[r2SCAN meta-GGA] NbSi₂ (space group P6₂22, No. 180), unsupported (101̄1) film with a thickness of 1.13 nm, made, 29 atomic layers, both faces Si-terminated and cut 0.67 Å above the next Si layer, 300 K, current along [1-210], by projection on atomic spheres (remark: partly reconstructed from the ideal cut): relative contribution of atomic layer 19 from the top (silicon) to the ballistic conductance = 0.6 %, relative contribution of atomic layer 20 from the top (silicon) to the ballistic conductance = 0.8 %, relative contribution of atomic layer 21 from the top (silicon) to the ballistic conductance = 0.7 %, relative contribution of atomic layer 22 from the top (silicon) to the ballistic conductance = 0.9 %, relative contribution of atomic layer 23 from the top (niobium) to the ballistic conductance = 8.0 %, relative contribution of atomic layer 24 from the top (niobium) to the ballistic conductance = 16.4 %
[r2SCAN meta-GGA] WC (space group P6̄m2, No. 187), suspended 1.49 nm diameter [101̄0]-oriented nanowire, 84 atoms per repeat, as W42C42, 300 K, current along the wire, by projection on atomic spheres (remark: magnetic here, unlike the bulk, perhaps spuriously; functionals differ widely on its moments; the k-mesh may miscount a channel): G_undercoordinated/G_total (ballistic) = 70.0 %
[r2SCAN meta-GGA] Ta₂N (space group P3̄m1, No. 164), unsupported (0001) film with a thickness of 2.94 nm, made, 18 atomic layers, both faces Ta-terminated and cut 1.26 Å above the next N layer, 300 K, current along [11-20], by projection on atomic spheres: relative contribution of atomic layer 1 from the top (tantalum) to the ballistic conductance = 7.2 %, relative contribution of atomic layer 2 from the top (nitrogen) to the ballistic conductance = 1.3 %, relative contribution of atomic layer 3 from the top (tantalum) to the ballistic conductance = 7.3 %, relative contribution of atomic layer 4 from the top (tantalum) to the ballistic conductance = 6.2 %, relative contribution of atomic layer 5 from the top (nitrogen) to the ballistic conductance = 1.3 %, relative contribution of atomic layer 6 from the top (tantalum) to the ballistic conductance = 8.8 %
[r2SCAN meta-GGA] ScAl (space group Pm3̄m, No. 221), unsupported (110) film with a thickness of 4.06 nm, made, 17 atomic layers, 300 K, current along [001], by projection on atomic spheres: G_layer/G_total (ballistic, layer 13 from the top, Al/Sc) = 5.4 %, G_layer/G_total (ballistic, layer 14 from the top, Al/Sc) = 4.6 %, G_layer/G_total (ballistic, layer 15 from the top, Al/Sc) = 5.6 %, G_layer/G_total (ballistic, layer 16 from the top, Al/Sc) = 7.3 %, G_layer/G_total (ballistic, layer 17 from the top, Al/Sc) = 6.9 %
[r2SCAN meta-GGA] Al₃Hf (space group I4/mmm, No. 139), unsupported (001) film with a thickness of 2.88 nm, made, D022 structure, 13 atomic layers, both faces Al-terminated, 300 K, current along [010], by projection on atomic spheres: relative contribution of atomic layer 7 from the top (aluminum) to the ballistic conductance = 2.6 %
[r2SCAN meta-GGA] RuAl (space group Pm3̄m, No. 221), unsupported (111) film with a thickness of 1.12 nm, made, 13 atomic layers, both faces Al-terminated, with 6.5 N atoms/nm² adsorbed in an ordered layer on the top face, 300 K, current along [10-1], by projection on atomic spheres (remark: the adsorbed layer is unstable against desorbing as molecules): relative contribution of atomic layer 9 from the top (aluminum) to the ballistic conductance = 0.4 %
[r2SCAN meta-GGA] Pd₂Al₃ (space group P3̄m1, No. 164), unsupported (101̄0) film with a thickness of 1.9 nm, made, 16 atomic layers, both faces Al-terminated, 300 K, current along [1-210], by projection on atomic spheres: relative contribution of atomic layer 1 from the top (aluminum) to the ballistic conductance = 1.7 %, G_layer/G_total (ballistic, layer 2 from the top, Al/Pd) = 7.7 %, G_layer/G_total (ballistic, layer 3 from the top, Al/Pd) = 8.8 %, relative contribution of atomic layer 4 from the top (aluminum) to the ballistic conductance = 1.2 %, G_layer/G_total (ballistic, layer 5 from the top, Al/Pd) = 10.0 %, G_layer/G_total (ballistic, layer 6 from the top, Al/Pd) = 10.1 %
[r2SCAN meta-GGA] PdSi (space group Pnma, No. 62), unsupported (001) film with a thickness of 1.23 nm, made, 16 atomic layers, both faces Si-terminated and cut 0.73 Å above the next Pd layer, 300 K, current along [010], by projection on atomic spheres: relative contribution of atomic layer 7 from the top (palladium) to the ballistic conductance = 7.5 %, relative contribution of atomic layer 8 from the top (silicon) to the ballistic conductance = 2.9 %